First-principles data

We ran DFT (PBEsol) on the (010) TiW2NbO8 surface [Imm2] (slab thickness = 10.3 Å) and found that its work function is 4.5 eV. We ran DFT-LDA on a neutral H interstitial in r-boron nitride [R3m] (64-atom supercell, B-rich conditions) (remark: doubtful: it includes the strain energy of another functional's geometry) and found that its formation energy is 2.8 eV. We ran HSE06 hybrid DFT on Nb2WTiC4 [R3m] and found that its calculated band gap is 0.0 eV. We ran r²SCAN+D3(BJ) on Ca2BiSbSe4F2 [Imma] and found that its volume is 23 Å³/atom. When chromium diarsenide [Pnn2] is calculated with SCAN+rVV10, the largest spin moment on one atom is 2.592 μB. We ran PBEsol+D3(BJ) on MgCu4Bi [F-43m] (remark: doubtful: it includes the strain energy of another functional's geometry) and found that its formation energy is 0.0 eV/atom. When Y5SbSe4 [C2/m] is calculated with HLE17, the density of states within about 0.4 eV of the Fermi level is 0.536 states/eV per atom. When RuSbP [Pmn21] is calculated with HSEsol, the calculated smallest direct gap is 1.319 eV and the hole mass (harmonic mean over directions) is 0.666 m_e. We ran r²SCAN+SOC on Hg at the Zn position in Ca3Ni2Zn2Sb4 [P-3m1] (1 of 6 replaced) and found that its density of states within about 0.4 eV of the Fermi level is 0.520 states/eV per atom. We ran DFT (PBEsol) on Lu2Sc2In2O [Fmmm] (remark: doubtful: it relaxed to a cell whose proportions differ from the given one's by over 8%) and found that its volume is 21 Å³/atom. When SnSi4C3Ge2 [P3m1] is calculated with r2SCAN meta-GGA, the density of states within about 0.4 eV of the Fermi level is 0.138 states/eV per atom. We ran DFT (PBEsol) on Sn at the Ta position in K3TaSeTe3 [R3m] (1 of 4 replaced) and found that its calculated widest gap near the Fermi level is 1.409 eV and its calculated gap between filled and empty levels is 0.000 eV. When Pb at the Sb position in a sheet of CoSb2O3Br2 (dopant: Pb, 12.5%) is calculated with r2SCAN meta-GGA (remark: not the ground state; doubtful), the work function is 5.9 eV. We ran HSE06 hybrid DFT on Ca2ScO3 [Immm] and found that its calculated band gap is 0.0 eV. When a (11-20) surface slab of Mn2ZnC (thickness: approx. 8 Å, indexing: ordered cell) is calculated with r2SCAN meta-GGA, the density of states within about 0.2 eV of the Fermi level is 0.485 states/eV per atom, the spin polarisation near the Fermi level is -33.30 % and the largest spin moment on one atom is 2.911 μB. When the (001) Bi5Se8 surface [F-43m] (slab thickness = 17.9 Å) is calculated with HSE06 hybrid DFT, the work function is 5.4 eV.